DFT results

We ran DLPNO-CCSD(T)/CBS//B3LYP-D4 plus ωB97M-V/SMD solvation on the reaction of H3O⁺(aq) with the low-k SiOCH model cluster Si(CH3)(OH)2-OSiH3 that hydrolyzes the Si–O bond (3 further explicit waters, etchant at 1 mol/L, associative path) (remark: this method missed its lab check; the change with temperature is unreliable; probably too high, as the hydronium must stay beside the bond) and found that its log10 of the per-bond transition state theory rate in s⁻¹ at 80 °C in 1 M etchant is -2.7 and its log10 of the per-bond transition state theory rate in s⁻¹ at 160 °C in 1 M etchant is -1.6. We ran PBE0-D3(BJ)/SMD//B3LYP-D4 on the aqueous cleavage of the Ga-O bond of Ga(OH)2(H2O)-OSn(OH)3 (a cluster model of an oxide of In, Ga, Zn or Sn, such as IGZO or ITO) by OH⁻ (3 further explicit waters, etchant at 1 mol/L, hydrolysis) (remark: this method missed its lab check; the change with temperature is unreliable; the metal has fewer neighbors than in many solids, so may react far more easily than its film; the metal may hold too few waters; ωB97M-V's barriers on metals are below measured ones; forms with a further bridge, which can be much lower, were left out) and found that its log10 of the per-bond transition state theory rate in s⁻¹ at 80 °C in 1 M etchant is 9.0.